Calculated properties

We ran r2SCANh on CdMg5S2Se2Te2 (P1) and found that its calculated band-gap energy is 2.79 eV. When SrHSBr (P63mc) is calculated with vdW-DF3-opt2, the calculated band-gap energy is 3.80 eV.